Computed values

chalcopyrite CdSiAs$_{2}$ by phonons at Γ and the response to a field (r2SCAN) -> static dielectric constant ε$_{s}$ (AMSET input) 13.9, effective polar optical phonon energy 26 meV
Y$_{2}$Tl$_{3}$ (P4/m) by DFT (r2SCAN) -> magnetic moment 0.00 Bohr magnetons per atom
ScTi4Se8 (C2) by DFT (r2SCAN) -> magnetic moment 0.00 Bohr magnetons per atom
ZnGa$_{5}$O$_{8}$ (F$\bar{4}$3m) by DFT (r2SCAN) -> photon-energy span of the optically clear window above the lowest-lying plasmon mode 4.08 eV, width of the energy window where the principal components of Re ε differ in sign 0.00 eV, chroma 30, color coordinate L* 20, redness (a*) 30, CIELAB yellow-blue coordinate b* -6
Sm2Ti2O7 (Fd-3m), (110) surface by DFT (r2SCAN) -> surface energy 1.22 J m⁻²
CaSiTeO6 (P312) by DD-RSH-CAM with spin-orbit coupling -> calculated band-gap energy 7.56 eV
CaZnFe$_{2}$Ti$_{4}$O$_{12}$ (Immm), double counting: following, bands: pbesol, kelvin: 600, wavelength: 633 by PBEsol+DMFT at 600 K with no U on the anions, paramagnetic, at long wavelengths -> n(ω→0) from DMFT 2.788
ZrNi$_{4}$P$_{2}$ (P4$_{2}$/mnm) by isotropic Eliashberg theory in r2SCAN -> superconducting critical temperature T$_{c}$ from the isotropic Eliashberg equations 0.6 K
Sr$_{2}$ZnAsN (P2$_{1}$/m), temperature: 300 by hybrid DFT (HSE06) -> κ$_{L}$ along c at room temperature (HSE06, phonon BTE) 2.37 W/m-K
Ba$_{6}$PtCu(01$\bar{1}$2) slab (R$\bar{3}$) by DFT (r2SCAN) -> work function φ 2.30 eV
Sb$_{2}$TeI (R$\bar{3}$m) by r2SCAN+rVV10 -> density ρ 5.87 g/cm^3, ΔE vs. competing phases 17 meV per atom, energy of cohesion 2.57 eV/atom, density of states at the Fermi energy 0.01 per eV per atom
NiAlO$_{3}$ (P$\bar{1}$) by DFT (r2SCAN) -> maximum local magnetic moment 0.87 μB, volume magnetization μ$_{0M}$ 0.00 T, lowest energy among non-FM spin configurations, referenced to FM -2 meV per magnetic atom
CsAg(SeO4)2 (C2/m) by strained cells' stresses (r2SCAN) -> longitudinal elastic modulus (AMSET input) 42 GPa
Na$_{2}$Sr$_{2}$Ag$_{15}$(0001) slab (R$\bar{3}$m) by DFT (r2SCAN) -> surface energy 0.74 J m⁻²
scheelite-type LiYMo$_{2}$O$_{8}$ (I$\bar{4}$) by an independent-particle absorption spectrum (r2SCAN, shifted to HSE06's gap) -> calculated absorption onset relative to the band gap 0.11 eV, optical anisotropy Δn (589 nm) 0.078, 589 nm refractive index 2.15
TiCoNi$_{2}$ (Amm2) by DFT (r2SCAN) -> maximum local magnetic moment 1.23 μB, volume magnetization μ$_{0M}$ 0.23 T, magnitude of the spin polarisation of the Fermi-level density of states 74 %, lowest energy among non-FM spin configurations, referenced to FM 24 meV per magnetic atom